First-principles data

| formula | symmetry | functional | average nearest-neighbor distance around W (CN = 4) [Å] |
|---|---|---|---|
| ordered MgH2Mo0.5W0.5O5 | #1 | GGA-PBE | 1.799 |
| La4CrWO12 | #38 | GGA-PBEsol | 1.780 |